| crystal | symmetry | case | theory | remark | result |
|---|---|---|---|---|---|
| thermal ALD of Rh on Rh(100) from Rh(CH2CHCH2)(CO)2, then H2O | - | doses: 10 Pa for 2 s then 100 Pa for 10 s, with 5 s purges | a mean-field microkinetic model on optB88-vdW//rev-vdW-DF2 (worse than guessing on published processes) | this model missed its lab check; the model has no sink for the precursor's carbon, so any that stays limits growth; saturation is unsure, as dense layers rebuild the surface | lower bound of the atomic layer deposition temperature window, scanned over 50–400 °C 225 °C |
| Os2Al3 | I4/mmm | freestanding NW (wire axis ∥ [110], D = 1.18 nm), 35 atoms per unit cell, composition Al21Os14 | r²SCAN | partly reconstructed from the ideal cut; magnetic here, unlike the bulk, perhaps spuriously; its moments gain little, and may vanish with more k-points | max. site magnetic moment 0.75 μ_B; min. on-site moment μ_min (negative if antiparallel to μ_max) -0.05 μ_B; Σμ_i over all atoms in the 35-atom cell 1.27 μ_B |
| single F-for-O substitution in an amorphous InGaZnO4 model obtained by cooling at 3 K ps⁻¹ | - | O site with d(O–Ga) = 1.87 Å, d(O–Zn) = 2.06 Å, d(O–In) = 2.12 Å in the defect-free cell | DD-PBE0 | a learned potential made the glass; not checked against measurements; one site in one model; includes a lasting rearrangement of the glass | Fermi level, counted upwards from the conduction band minimum, at which the ion takes two electrons and parts into a neutral O vacancy and a distant ion (charge +1) 0.13 eV |
| zinc-blende CdTe | F-43m | Ag_Cd-Cl_Te complex, charge 0, C3v symmetry, atom: the defect's Cl, with 3 Cd as neighbours | RPBE at r2SCAN's lattice | - | Einstein frequency along the stiffest axis (all other atoms fixed, 64-site supercell, single k-point) 135 cm^-1 |
| Si–C bond cleavage by HF in the low-k organosilicate cluster model Si(OH)3-CH3 in aqueous solution | - | associative pathway, 4 additional explicit waters, etchant concentration 1 mol/L | B3LYP-D4/C-PCM | this method missed its lab check | ΔG at 25 °C from the lower to the upper of the two points defining the ωB97M-V barrier 185.3 kJ/mol |
| reaction EtCpH* → (EtCp)* + H* on Si-terminated NiSi2(111) precovered with 13.0 Si per nm² | - | 1.15 nm² cell, EtCpH: 1-ethylcyclopentadiene | rev-vdW-DF2 | this method missed its lab check on clean surfaces' barriers; the surface itself rearranges; the barrier may be too high, as the path starts above the reactants' lowest state | barrier height from the adsorbed reactant to the transition state 1.44 eV |
| clean (100)-oriented TiN surface | - | surface Ti atom (bonded to 5 N, and to Co of the adsorbate; level with the adsorbate-free surface's top heavy atom) beside the adsorbed product of the step CCTBA → CO* + C11H10Co2O5* (CCTBA dissociates at its Co-C bond), adsorbed at an areal density of 0.86/nm² | r2SCAN ΔSCF on r2SCAN+rVV10 geometries | its lab check passed, but had no case like this; the product may have lower forms | Ti 2p3/2 BE shift from the substrate signal 0.29 eV; Ti 2p3/2 initial-state shift vs. the substrate line 0.38 eV; Ti 2p3/2 XPS shift due to final-state effects, measured from the substrate's own peak -0.09 eV |
| Bi at the bcc Mo Σ17 (530)[001] symmetric tilt grain boundary | - | A = 0.87 nm² per solute | RPBE | the same calculation in r2SCAN missed its lab check | solute segregation energy to the lowest-energy site from a substitutional site in bulk Mo (negative if bound) -1.42 eV |
| In-Ga-Zn oxide (amorphous, 3:1:2 metal atomic ratio) | - | O atom (bonded to 1 In, 1 Ga and 1 Zn; 2.89 Å from the defect) at an O vacancy holding two H (charge +2; as one H on metal and a hydroxyl; the missing O was bonded to 1 In and 2 Zn; nearest metals Zn at 1.9 Å, Zn at 2.0 Å, In at 2.1 Å, In at 3.3 Å and Ga at 3.4 Å) | r²SCAN | such values missed their lab check; a learned potential made the glass; the sign means little, as η is near 1 | ¹⁷O quadrupolar coupling constant C_Q -4.07 MHz; asymmetry parameter η of the electric field gradient tensor 0.97 |
| second transition state in the aqueous cleavage of the Si-H bond of Si-H on the dimer of a nine-atom cage cut from Si(100) and capped with H (a cluster model of silicon) by OH⁻ with N(CH3)4⁺ | - | 3 further explicit waters, etchant at 1 mol/L, its parts already together, associative path; at this point: Si-H breaks and H transfer | ωB97M-V/SMD//B3LYP-D4 | - | Si–H(leaving group) Wiberg bond index 0.17; IAO charge on the central Si atom 0.57 e; IAO partial charge of the leaving hydrogen atom -0.35 e |
| reaction Al(C2H5)2(EtCp)* → Al(C2H5)(EtCp)* + C2H5* on Al-terminated Ni2Al3(10-11) | - | - | harmonic transition-state theory on rev-vdW-DF2 | this method missed its lab check on barriers | log10 of the probability of reaction per surface impingement from the gas at 300 °C 0.0 |
| the reaction CH3CHCH3* → CH3CCH3* + H* on Al-terminated NiAl(100) | - | - | r2SCAN+rVV10//rev-vdW-DF2 | not checked against measurements | energy change of the surface reaction, each species adsorbed on its own 0.04 eV |
| the reaction (CH3)3CNH2* → CH3C(CH2)(CH3)NH2* + H* on Ru(0001) precovered with 2.9 PF3 per nm² | - | 1.02 nm² cell | optB88-vdW//rev-vdW-DF2 | the same calculation in rev-vdW-DF2 missed its lab check on clean surfaces' barriers | barrier height from the adsorbed reactant to the transition state 0.86 eV; ΔETS relative to the clean surface (gas-phase reference for both) -0.17 eV |
| gaseous VO(NH2)3 | - | name: triamidooxovanadium | G0W0@ωB97X-D3(BJ)//ωB97X-D3(BJ) | not checked against measurements | binding energy of occupied level 7 counted down from the HOMO, degenerate levels counted once 16.4 eV; binding energy of occupied level 8 counted down from the HOMO, degenerate levels counted once 25.9 eV; binding energy of occupied level 9 counted down from the HOMO, degenerate levels counted once 27.4 eV |
| α-cristobalite SiO2(101) with 4.9 single silanols per nm² | - | reaction O-W(NtBu)2(NMe2)* + H2S → O-W(NtBu)2(SH)* + HNMe2 (co-reactant's ligand exchange; following O-H* + W(NtBu)2(NMe2)2 → O-W(NtBu)2(NMe2)* + HNMe2; the grafted W is bonded to one O of the surface), 1.63 nm² cell | r2SCAN+rVV10 | - | calculated thin-slab band gap including surface states before the reaction 4.19 eV; calculated thin-slab band gap including surface states at the transition state 3.12 eV; calculated energy gap of the reacted thin slab including surface states once any gaseous product has left 3.89 eV |
| the reaction Si2Cl6* → SiCl2SiCl3* + Cl* on Si-terminated NbSi2(10-12) precovered with 13.7 F per nm² | - | 1.53 nm² cell | harmonic transition-state theory on RPBE//rev-vdW-DF2 | the surface itself rearranges; may include a further rebuilding of the surface; may be too fast, as any rise to the separated fragments isn't counted | log10 of the reactive sticking coefficient at 300 °C, neglecting site blocking by the layer -31.4 |
| monoclinic HfO2 | P21/c | N_O-Cu_i complex, charge +2, on the O site with 3 Hf at 2.04 to 2.14 Å, atom: Cu with 1 N at 1.84 Å, 3 O at 1.84 to 1.89 Å and 2 Hf at 2.56 Å, part of the defect | r²SCAN | - | ground-state partial charge on copper from Bader analysis 1.02 e |
| SiO2/4H-SiC(11-20) interface | - | Si atom (bonded to 3 O at 1.61 to 1.63 Å and 1 Si at 2.35 Å; 1.3 Å from the defect's centre; 4.8 Å into the amorphous SiO2 from the interface) at an O vacancy (charge 0; 4.4 Å into the amorphous SiO2 from the interface) in a stack | r2SCAN ΔSCF on HSE06 geometries | atoms' shifts narrowly missed their lab check; one small model of the interface; the frozen core made Si's shifts 12% too large in test molecules; includes this model's interface dipole | Si 2p core-level shift relative to the mean binding energy inside defect-free 4H-SiC 1.95 eV |
| amorphous-phase HfAl2O5 | - | reaction Hf-O + HCl → Hf-Cl + H-O of one molecule with one Hf-O bond, one typical bond of length 2.27 Å, attacked Hf linked to 7 O, leaving O linked to 3 Al and 1 Hf making 79°, 100° and 125° with the bond, clean site before exposure | r2SCAN+rVV10 | a learned potential made the glass | atoms-in-molecules (AIM) charge on the Hf undergoing attack 2.63 e; leaving O Bader charge -1.60 e |
| ZB InP | - | point defect P_i, total spin moment of 1 μB in the 0 charge state and 0 μB in the -1 charge state | HSE06 | such barriers missed their lab check, and real ones can be far lower | classical electron capture barrier at charge 0 from the configuration coordinate diagram 0.10 eV; nonradiative electron capture barrier in the Marcus approximation, charge state 0 before capture 0.06 eV; Marcus barrier height for hole trapping at the defect with charge -1 0.70 eV |
| Ge(111), with one H on each top Ge atom | - | etch step (*Ge)SiH2Cl + HF(g) + H2O(g) → *GeH + H2O(g) + SiH2ClF(g) (HF breaking the last Si-Ge back bond, with H2O as the proton's relay), 1.25 nm² cell | HSE06-D3(BJ)//r2SCAN+rVV10 with a CCSD(T) cluster correction | r2SCAN+rVV10 missed its lab check on barriers | energy barrier from the adsorbed reactants to the transition state 1.10 eV; transition-state energy minus the sum of the isolated reactant energies 0.43 eV; reverse activation energy relative to the adsorbed products 1.78 eV |
| cubic Y2O3 | Ia-3 | F_O-Hf_Y complex, charge -1, spin 1/2, on the Y site with 6 O at a mean 2.28 Å, about C1 symmetry, nucleus: O with 4 Y at 2.23 to 2.28 Å, 4.06 Å from the atom with the most spin | PBEsol on HSE06 geometries | - | ¹⁷O isotropic hyperfine coupling constant -11.7 MHz; ¹⁷O anisotropic HFCC A_aniso (A∥ = A_iso + 2A_aniso) -2.83 MHz; ¹⁷O CQ -0.81 MHz; Voronoi atomic spin population ρ 0.056 electrons |
| IrAl | Pm-3m | Hf diffusion via vacancies, from substitutional Hf on the Ir sublattice plus an Ir vacancy, the most stable pair having Hf on an Al site | optB86b-vdW on r2SCAN geometries | not checked against measurements; an upper bound; activation energies built on it missed their lab check | migration barrier in all three dimensions 3.94 eV; highest transition-state energy among the impurity hops, referenced to the ground-state impurity–vacancy complex 1.91 eV |
| a Ge dangling bond (backed by two Ge and one Si) with added OH near the interface of SiO2 on relaxed Si0.25Ge0.75(001) | - | 0.5 Å into the Si0.25Ge0.75 from interface 2 | HSE06 | one site in one model | integrated spin density in charge state 0 0.00 μ_B |
| gaseous SnCl(NH2) | - | name: amidochlorotin | binary-encounter-Bethe (BEB) theory on G0W0 levels//ωB97X-D3(BJ) | not checked against measurements | total electron-impact ionization cross section at 10 eV 0.0440 Å²; total electron-impact ionization cross section at 12 eV 0.824 Å²; total electron-impact ionization cross section at 15 eV 2.58 Å²; total electron-impact ionization cross section at 20 eV 5.20 Å²; total electron-impact ionization cross section at 30 eV 8.44 Å²; total electron-impact ionization cross section at 50 eV 10.6 Å² |
| GaAs | F-43m | As_Ga antisite at the As core of the Lomer edge dislocation, Burgers vector 1/2⟨110⟩, line along ⟨110⟩, glide plane (001), core structure: 5/7 ring, one defect per 16.0 Å of line | r²SCAN | this method missed its lab check in Si; the crystal between the cell's cores is strongly sheared | defect–dislocation binding energy for q = 0, positive for attraction 1.06 eV |
| WN | Pm-3m | La on W's site | optB86b-vdW on r2SCAN geometries | not checked against measurements | defect formation energy of dissolved La, chemical potentials fixed by bulk La and bulk W 3.89 eV |
| hydroxylated (-111) surface of monoclinic ZrO2 with 4.5 bridging OH groups per nm² | - | surface Zr atom (bonded to 6 O, and to O of the adsorbate; 1.6 Å below the adsorbate-free surface's top heavy atom) beside intact adsorbed N2O, adsorbed at an areal density of 0.75/nm² | PBEsol ΔSCF on r2SCAN+rVV10 geometries | its lab check passed, but had no case like this; less sure for a transition metal in a compound | Zr 3d5/2 BE shift from the substrate signal -0.15 eV |
| (111) surface of CaF2 | - | ligand transfer F* + SiCl2(CH3)2 → Cl* + SiFCl(CH3)2, which hands Cl to a top Ca atom (originally bonded to 7 F), 1.52 nm² surface cell | rev-vdW-DF2//r2SCAN+rVV10 | not checked against measurements | E_ads before reaction (negative = bound) -0.36 eV; net reaction energy including product desorption, relative to the separated reactants -0.54 eV; energy of reaction from the isolated reactants to the adsorbed products, without desorption -0.94 eV; desorption energy (E_des) of the gas-phase product 0.40 eV |
| bare anatase-phase TiO2 (101) substrate | - | N atom (in C4H12HfN2; bonded to 2 C and Hf) of the adsorbed product of the step Hf(NMe2)3* → Hf(NMe2)2* + NMe2* (earlier: Hf(NMe2)4 dissociates at its bond to NMe2), adsorbed at an areal density of 0.86/nm² | r2SCAN on r2SCAN+rVV10 geometries | the product may have lower forms | Bader effective charge of nitrogen in the ground state -1.32 e; Bader charge on N in the core-hole state, including the charge of the hole -1.21 e; change in adsorbate Bader electron population from the ground state to the core-hole state (overestimates electron transfer) 0.26 |
| 4H-SiC | P63mc | Be_Si-Mg_Si complex, on two quasi-cubic Si lattice sites, total spin moment 0 μB in the -2 charge state and 1 μB in the -3 charge state, a metastable rather than ground state in the -3 charge state | HSE06 | the spin is unsure; the pair isn't bound at some charges; such values missed their lab check | ΔE_rel at q = -2, initial geometry q = -3 0.39 eV; Huang–Rhys factor for lattice relaxation after the charge-state change -3 → -2, evaluated in charge state -2 8.9; ħω_eff, charge state q = -2, along the -2/-3 configuration coordinate 37 meV; ΔE_rel at q = -3, initial geometry q = -2 0.63 eV; Huang–Rhys factor for lattice relaxation after the charge-state change -2 → -3, evaluated in charge state -3 11; ħω_eff, charge state q = -3, along the -2/-3 configuration coordinate 53 meV |
| first TS of the aqueous AlCl2(H2O)-PH2 + HBr reaction (Al-P bond breaking, cluster model of AlP) | - | 3 further explicit waters, etchant at 1 mol/L, its parts already together, a path on which the metal first binds the new group; at this point: H transfer | B3LYP-D4/C-PCM | - | aluminum–phosphorus separation along the bond to the leaving group 2.367 Å; magnitude of the imaginary frequency ν‡ 1135 cm^-1 |